DFT results

compound	system	functional	remark	bond length O-Si [Å]	bond length O-Sb (to the adsorbate) [Å]
(101) surface of α-cristobalite SiO2 with a single-silanol density of 4.9 nm⁻²	surface O atom (bonded to Si, and to Sb of the adsorbate; 0.4 Å below the adsorbate-free surface's top heavy atom) beside the adsorbed product of the step O-Sb(OEt)2* + Te(SiMe3)2 → O-Sb(OEt)(Te(SiMe3))* + SiMe3(OEt) (earlier: Sb(OEt)3 binds at O-H and loses OEt as EtOH), adsorbed at an areal density of 0.61/nm²	r2SCAN+rVV10	the product may have lower forms	1.60	1.95